DFT results

r2SCAN predicts that Ga4Ir2Mn (space group R-3m) has a lowest ω_opt(Γ) (< 0 if imaginary) of 64.79 cm^-1.
PBEsol predicts that AlCd4Hf5 (space group P4/mmm) (biaxially strained by +1% in the (001) plane) has an atomic volume of 19.9 Å³ per atom.
HSE06 predicts that ordered Mg0.2Cd0.8O (space group I4/m) (+2% strain along [100], no Poisson relaxation) has a computed Eg^dir of 2.407 eV and a stress along the uniaxial loading direction (positive for tension) of 3.911 GPa.
LDA gives face-centered cubic palladium a DOS within ~0.2 eV of EF of 2.148 states/eV per atom and an average band velocity magnitude at EF of 3.093 10⁵ m/s.
HSE06 gives Sn4Ga3AlS4 (space group Pm) (at a pressure of 3 GPa) (remark: doubtful: the cells may differ in a second way, such as a distortion that only some of them made, so their differences needn't come from the stated change) a DOS within ~0.4 eV of EF of 0.216 states/eV per atom.
r²SCAN+D3(BJ) predicts that HfS2I2 (space group P-1) has a hole effective mass (harmonic mean over directions) of 1.479 m_e.
PET-MAD-S 1.6 (machine-learned potential) gives Ir2Co3Si5 (space group C2/m) (uniaxial strain ∥ [100]: +1.6%) a strain energy of 1.591 meV per atom and a stress along the uniaxial loading direction (positive for tension) of 2.650 GPa.
r²SCAN+rVV10 gives Ni2MnRhSe8 (space group C2/m) (at a pressure of 1 GPa) (remark: not the ground state) an a of 12.44 Å, a unit-cell parameter b of 7.149 Å, a lattice parameter c of 5.066 Å, a calculated density of 6.684 g cm⁻³, a nearest-neighbor distance averaged over all atoms of 2.402 Å and a min. Rh–1NN distance of 2.450 Å.
r²SCAN-L gives RuNaS2 (space group P-3m1) a ΔHf of -0.75 eV per atom.
CHGNet 0.3.0 (machine-learned potential) gives CuNi2IO6 (space group R3) an atomic volume of 11.0 Å³ per atom.
r2SCAN gives Mg2GeTe4 (space group I-42m) (in the Mg2SiTe4 lattice) a Hill-averaged shear modulus GH of 9.78 GPa, a Young's modulus (Voigt–Reuss–Hill average) of 26.05 GPa, a C11 of 39.73 GPa, a C12 of 14.96 GPa and a C13 of 23.54 GPa.
optB86b-vdW gives FePd (space group Pm-3m) (remark: not the ground state) a ΔHf of 0.10 eV per atom.
HSE06+D3 predicts that C4H10F4SnS2 (space group P21/c) has a ⟨d⟩ from the Sn site to its 4 NNs of 1.962 Å.
optB86b-vdW predicts that Ni7Mo (space group P-6m2) has a DOS within ~0.2 eV of EF of 1.184 states/eV per atom.
HSE06+D3 gives In2Y2SeS5 (space group Cm) an atomic volume of 26.1 Å³ per atom.
PBEsol predicts that Fe5B2Si (space group I4/mcm) (uniaxial strain ∥ [100]: +0.8%) has a DOS within ~0.4 eV of EF of 0.924 states/eV per atom, a spin polarisation in the vicinity of the Fermi level of -40.99 %, a maximum local spin moment of 1.863 Bohr magnetons, a strain energy of 0.501 meV per atom and a stress along the uniaxial loading direction (positive for tension) of 1.946 GPa.